Computed values

bare Mo(110) surface, band of the symmetric Mo-F stretch of F bonded to three Mo (one mode per cell) at the reacting site before the step F* + SiMe3* → SiMe3F (earlier: SiMe3F dissociates at its bond to F), cell area 1.1 nm² by rev-vdW-DF2 => average length of the stretching bonds 2.195 Å
clean p(2×2)-reconstructed Si(100) surface with asymmetric dimers, band of the C-C stretch of CH3 bonded to C (mixed with the rock of CH3 bonded to C; the highest in wavenumber of 3 such; 3 modes per cell) at the reacting site after the step Hf(NEtMe)4 → Hf(NEtMe)3* + NEtMe*, cell area 1.2 nm² by r2SCAN+rVV10 (remark: the product may have lower forms) => average length of the stretching bonds 1.521 Å, k$_{∥}$ (Cartesian, interatomic, along the bond) 18.1 eV/Å², band composition (share of the assigned motion) 38 %
β-Si$_{3}$N$_{4}$(10$\bar{1}$0) with NH$_{2}$ and NH coverages of 4.5 and 4.5 nm⁻², band of the antisymmetric N-H stretch of NH2 bonded to Si (one mode per cell) at the reacting site after the step N-H* + Hf(NMe2)4 → N-Hf(NMe2)3* + HNMe2, cell area 1.3 nm² by r2SCAN+rVV10 (remark: the product may have lower forms) => average length of the stretching bonds 1.010 Å, k$_{∥}$ (Cartesian, interatomic, along the bond) 42.4 eV/Å²
bare Ir(111) surface, band of the antisymmetric Mo-F stretch of F bonded to Mo (the higher in wavenumber of 2 such; one mode per cell) at the reacting site after the step MoF6 → MoF5* + F*, cell area 1.0 nm² by DFT-PBEsol (remark: the product may have lower forms) => average length of the stretching bonds 1.836 Å
Ru(0001), with a quarter layer of O in hcp hollows (2×2), band of the antisymmetric Ti-O stretch of O bonded to three Ru and Ti (mixed with the Ru-O stretch of O bonded to three Ru and Ti; one mode per cell) at the reacting site after the step TiCl4 → TiCl3* + Cl*, 1.0 nm² cell by r2SCAN+rVV10 (remark: the product may have lower forms) => average length of the stretching bonds 1.869 Å, k$_{∥}$ (Cartesian, interatomic, along the bond) 10.1 eV/Å², band composition (share of the assigned motion) 46 %
bare Rh(111) surface, band of the antisymmetric Co-C stretch of CH bonded to two C and Co (2 modes per cell) at the reacting site after the step CoCp(CO)2 → Co(C5H5)(CO)* + CO*, cell area 1.0 nm² by r2SCAN+rVV10 (remark: the product may have lower forms) => average length of the stretching bonds 2.069 Å, k$_{∥}$ (Cartesian, interatomic, along the bond) 5.2 eV/Å², band composition (share of the assigned motion) 57 %
α-cristobalite SiO$_{2}$(101) with a single-silanol density of 4.9 nm⁻², band of the O-H stretch of OH bonded to Si (one mode per cell) at the reacting site after the step O-HfCl3* + H2 → O-HfHCl2* + HCl (earlier: HfCl4 binds at O-H and loses Cl as HCl), cell area 1.6 nm² by HSE06-D3(BJ) (remark: the product may have lower forms) => average length of the stretching bonds 0.959 Å
hydroxylated α-Al2O3(0001), with 15.3 bridging OH per nm², band of the antisymmetric Hf-O stretch of O bonded to two Al and Hf (mixed with the Al-O stretch of O bonded to two Al and Hf; one mode per cell) at the reacting site after the step O-H* + O-Hf(OH)3* → (O)2Hf(OH)2* + H2O (earlier: HfCl4 binds at O-H and loses Cl as HCl, then H2O replaces the grafted group's Cl with OH, releasing HCl (three times)), 1.4 nm² cell by r2SCAN+rVV10 (remark: the product may have lower forms) => average length of the stretching bonds 1.968 Å, k$_{∥}$ (Cartesian, interatomic, along the bond) 18.0 eV/Å²
amorphous InGaZnO4 with 6.9 OH per nm², band of the O-H stretch of OH bonded to Ga and In (one mode per cell) at the reacting site after the step O-H* + AlMe3 → O-AlMe2* + CH4, 1.2 nm² cell by DFT-PBEsol (remark: one small patch, and a learned potential made the glass; the product may have lower forms) => average length of the stretching bonds 0.974 Å
hydroxylated m-HfO$_{2}$($\bar{1}$11) surface (OH coverage: 2.3 nm⁻² terminal, 2.3 nm⁻² bridging), band of the O-H stretch of hydrogen-bonded OH bonded to two Hf (the 3rd highest in wavenumber of 3 such; one mode per cell) at the reacting site after the step O-H* + TiCl4 → O-TiCl3* + HCl, cell area 1.3 nm² by r2SCAN+rVV10 (remark: the product may have lower forms) => average length of the stretching bonds 0.999 Å, k$_{∥}$ (Cartesian, interatomic, along the bond) 33.1 eV/Å², H···O hydrogen bond distance 1.71 Å
hydroxylated h-La$_{2}$O$_{3}$(0001) slab carrying 10.0 OH groups per nm², band of the O-H stretch of OH bonded to three La (the higher in wavenumber of 2 such; 3 modes per cell) at the reacting site before the step O-H* + MoO2Cl2 → O-MoO2Cl* + HCl, cell area 1.2 nm² by DFT-PBEsol (remark: one of several forms of this termination) => average length of the stretching bonds 0.971 Å